AgAuPdSn (space group No. 156)
functional: DFT (PBEsol)
Debye characteristic temperature from elastic data: 160.4 K

CsRbAg6TeS3 (space group No. 8)
functional: HSE06 hybrid DFT
Debye characteristic temperature from elastic data: 105.6 K

ScInAl2N4 (space group No. 12)
functional: DFT (PBEsol)
Debye characteristic temperature from elastic data: 779.9 K

La2AgCu (space group No. 123)
functional: DFT (PBEsol)
Debye characteristic temperature from elastic data: 172.1 K

Mg2Cd2Se3Te (space group R3m)
functional: DFT (PBEsol)
Debye characteristic temperature from elastic data: 193.1 K

Ac3La (space group No. 221)
functional: MACE-MPA-0 (machine-learned potential)
Debye characteristic temperature from elastic data: 146.1 K

V3Mo2Ru (space group No. 65)
functional: DFT (PBEsol)
Debye characteristic temperature from elastic data: 477.8 K

SrCuTaS4 (space group No. 11)
functional: DFT (PBEsol)
Debye characteristic temperature from elastic data: 151.3 K